## ScInO3 (C2/m)
SevenNet-0 (machine-learned potential) results
formation enthalpy: -2.5 eV/atom

## Ba2CuTe3 (P-6)
MS2 results
remark: doubtful: it includes the strain energy of another functional's geometry
formation enthalpy: -0.8 eV/atom

## TiHf (Pmm2)
DFT (r2SCAN) results
remark: doubtful: it includes the strain energy of another functional's geometry
formation enthalpy: 0.0 eV/atom

## Cu2As2S3TeSe2 (Cm)
DFT (PBE) results
formation enthalpy: 0.0 eV/atom

## Zr2Ag (I4/mmm)
SevenNet-0 (machine-learned potential) results
formation enthalpy: -0.1 eV/atom

## WVSi2 (Pmc21)
DFT (PBE) results
formation enthalpy: -0.2 eV/atom

## Sn4S7Se (R3m)
DFT (PBE) results
remark: doubtful: it includes the strain energy of another functional's geometry
formation enthalpy: -0.4 eV/atom

## GeGaSbS4 (R3m)
DFT (LDA) results
formation enthalpy: -0.4 eV/atom

## TiVC2 (R-3m)
PET-MAD-S 1.6 (machine-learned potential) results
formation enthalpy: -0.8 eV/atom

## NiCoSi2 (P4/mmm)
BLYP results
remark: doubtful: it includes the strain energy of another functional's geometry
formation enthalpy: 0.1 eV/atom

## Mn2PdNi5 (Pmmm)
DFT (PBEsol) results
formation enthalpy: -0.1 eV/atom

## lithium cesium sulfate (CsLiSO4) (P63)
MACE-MPA-0 (machine-learned potential) results
formation enthalpy: -2.1 eV/atom

## Hf3Ti2Se6Te4 (P3m1)
DFT (LDA) results
remark: doubtful: it includes the strain energy of another functional's geometry
formation enthalpy: -1.1 eV/atom

## Ag2BiPS4 (C2/m)
PET-OMat-S+D3(BJ) (machine-learned potential) results
formation enthalpy: -0.2 eV/atom

## CoNi3Ge2Si2 (Pm)
DFT (LDA) results
remark: doubtful: it includes the strain energy of another functional's geometry
formation enthalpy: -0.4 eV/atom

## PtOSe (P3m1)
rev-vdW-DF2 results
formation enthalpy: -0.4 eV/atom